[DFT (r2SCAN)] Ni8PtGe2 (space group Immm, #71): per-atom electron population of the occupied Ni(3d) states = 8.9, occupied Ni 3d band center relative to the Fermi level = -1.83 eV, per-atom electron population of the occupied Pt(5d) states = 9.0, occupied Pt 5d band center relative to the Fermi level = -4.07 eV, per-atom electron population of the occupied Ge(4s) states = 1.5, occupied Ge 4s band center relative to the Fermi level = -10.04 eV
[r2SCAN with spin–orbit coupling] K3Ca(CO3)(PO4) (space group P21/m): VB spin splitting = 0.00 meV, spin-splitting coefficient αVB = 0.00 eV Å, spin splitting ΔCB = 0.00 meV, CB spin-splitting coefficient α = 0.00 eV Å
[r2SCAN+rVV10] CH2ClHgN5 (space group P21/c, #14): C46 = 0.7 GPa
[DFT (r2SCAN)] HfRhCu2 (space group I4/mmm, #139): mean atomic volume = 14.2 Å3/atom
[r2SCAN+rVV10] Y4MnSe7 (space group Cm): magnetic moment per atom = 0.00 μ_B/atom
[DFT (r2SCAN)] TbCoGa5 (space group P4/mmm): Vzz(Co) = -0.61 ×10²¹ V/m², EFG asymmetry parameter η at the Co site = 0.00, Co quadrupolar coupling constant CQ (absolute value) = 6.17 MHz, highest zero-field quadrupole resonance frequency of the Co nuclei = 1.32 MHz
[DFT (r2SCAN)] TiPt12Ga3 (space group P4/mmm, #123): mean Bader charge on titanium atoms = 1.71 e, mean Bader charge on platinum atoms = -0.39 e, mean Bader charge on gallium atoms = 0.98 e
[DFT (r2SCAN)] Ti6Pd5Sb (space group Cmmm, #65): N(EF) including spin-orbit coupling = 0.74 per eV per atom
[DFT (r2SCAN)] Mg3AuAl3Ge2 (space group P-62m): calculated energy gap = 0.00 eV
[DFT (r2SCAN)] Ca2PdAs (space group P21/m, #11): DOS(EF) = 0.58 per eV per atom
[DFT (r2SCAN)] Ti2OsPdSb2 (space group I-42d): electron effective mass = 1.50 m_0
[DFT (r2SCAN)] Y2PdGe (space group Amm2, #38): C44 = 26.5 GPa, C55 = 60.2 GPa, C66 = 56.7 GPa
[DFT (r2SCAN)] HfNbIr2 (space group P4/mmm, #123), 193Ir Mössbauer spectrum: Ir Mössbauer isomer shift with respect to iridium metal = 1.07 mm/s
[DFT (r2SCAN)] Tm3Ir (space group Pnma, #62): R at λ = 450 nm = 43 %, R at λ = 550 nm = 49 %, R at λ = 633 nm = 52 %, R at λ = 650 nm = 52 %
[DFT (r2SCAN)] Ca3In2P4 (space group C2/c): average Bader volume per Ca atom = 14.8 Å3, average Bader volume per In atom = 20.5 Å3, average Bader volume per P atom = 35.2 Å3
[DFT (r2SCAN)] Zr2CoCuSn2 (space group P3m1): mean Bader charge on zirconium atoms = 1.44 e, mean Bader charge on cobalt atoms = -0.87 e, mean Bader charge on copper atoms = -0.68 e, mean Bader charge on tin atoms = -0.67 e